Computed values

Within PBE0-D3(BJ) on r2SCAN+rVV10 geometries, the reaction Si-O + HF → Si-F + H-O of one molecule with one Si-O bond in amorphous SiOC (9 at.% C, no H, modeled as Si42C10O64) (at one 1.67 Å bond picked for a low transition state, with the attacked Si bonded to 4 O, and the leaving O to 2 Si at an angle of 133° to the bond) (remark: the same calculation in r2SCAN+rVV10 missed its lab check on reaction energies; the glass is a bond-switching model) is found to have a reaction energy ΔE referenced to the isolated molecule and the bare glass, negative if favorable of -1.86 eV. Within rev-vdW-DF2, CH2C adsorbed on Ru(10-11) (remark: this method missed its lab check) is found to have a formation energy relative to CH4(g) and H2(g) of 1.14 eV. The reaction O-H* + PH3 → O-PH2* + H2 on amorphous SiO2 with 4.1 OH per nm² (1.45 nm² cell) was studied in ωB97M-V//r2SCAN+rVV10 (remark: r2SCAN+rVV10 missed its lab check on barriers; one patch of a glass that a learned potential made; the slab has a lower form), where its E_TS − E_IS, with the adsorbed state as initial state (IS) equals 3.19 eV and its transition-state level, with the zero of energy at the separated reactants equals 2.73 eV. the reaction AlH3* + CuCl* → AlH3Cl* + Cu* on Cu(111) was studied in rev-vdW-DF2 (remark: a lower path, on which other bonds change too, may exist; further bonds break past the saddle), where its length of the breaking Cu-Cl bond in the transition state equals 3.25 Å, its d(Al–Cl) at the transition state for the incipient bond equals 3.21 Å, its magnitude of the imaginary frequency at the transition state in the rigid-slab approximation equals 50 cm^-1, its net adsorbate charge at the transition state from Bader analysis equals -0.19 e and its ΔZPE‡ (forward) equals -0.01 eV. Within DFT-r2SCAN, a (-201)-oriented monoclinic Ga2O3 surface [C2/m] (β-gallia-type structure, axes b < c < a, β = 104°, 18.8 Å slab, relaxed in the 1×1 cell, a corrugated cut whose sides interlock by 0.03 Å, with Ga outermost on both sides, for the Ga atom 0.50 Å below the outermost atom) is found to have an out-of-plane displacement Δz from the bulk site (positive outward) of -1.26 Å, a lateral atomic relaxation from the bulk-truncated position of 0.64 Å, a Bader charge of 1.89 e and a nearest Ga–O separation of 1.797 Å. one O atom filling a single Al vacancy 2.2 Å beneath the Al/Ir-terminated (110) facet of IrAl (O relaxes off the site) was studied in RPBE on rescaled rev-vdW-DF2 geometries (remark: the same calculation in rev-vdW-DF2 missed its lab check on pure metals; metastable, as the impurity lies over 1 eV lower away from the site; reference state: a whole plane shifted sideways, so it may depend on the slab's size), where its segregation energy relative to the equivalent site 4.4 Å below the surface (negative if this site is favored) equals 0.44 eV. polar o-HfO2 with 6.25% of the cations replaced by Al and 1.56% of the O sites left vacant as compensation (clamped to the polar phase's (001) plane at +1% biaxial strain, in its own lowest orientation, one quasi-random Hf30Al2O63 cell) was studied in HSE06 on r2SCAN+rVV10 geometries (remark: not checked against measurements), where its highest occupied level relative to that of the polar Pca2_1 film, aligned at the anions equals -0.01 eV and its CBO with respect to the polar Pca21 film, aligned at the anions equals 0.01 eV. Within DD-RSH-CAM, F in an interstitial position (F_i) in rhombohedral BaO3Ti (remark: the guest may have taken a host atom's site) is found to have a closest fluorine–titanium distance, charge state +2 of 2.09 Å.